{"compound": "an N vacancy with added 2 H near the interface of Al2O3 on GaN(0001)", "system": "0.9 Å into the GaN from interface 2, the N face, (000-1), of GaN against Al2O3", "method": "DFT-HSE06", "remark": "one site in one model; includes a wider rearrangement of the stack; the defect moves or rebonds away from this site; an unsure charge correction; the passivant doesn't stay bonded at the defect; not checked against measurements", "binding energy (positive if bound) relative to 2 separate atoms of interstitial H 5.1 Å into the GaN (Fermi level at the VBM of GaN) [eV]": 0.94}